Formula, Space group, System, Theory, Result
CsMg4Sb3, "P4/mmm, no. 123", at 2 GPa, EV93, calculated band gap 1.02 eV
TaRu, Cmmm, -, r2SCAN+SOC, electronic density of states near the Fermi level (within about 0.2 eV) 0.798 states/eV per atom; ⟨vF⟩ 4.557 10⁵ m/s
Pd2AgSn2, P-3m1, -, BEEF-vdW, electronic density of states near the Fermi level (within about 0.2 eV) 0.300 states/eV per atom
Sc2InGaN4, "C2/m, no. 12", -, DFT (PBEsol), ΔHf -0.97 eV atom⁻¹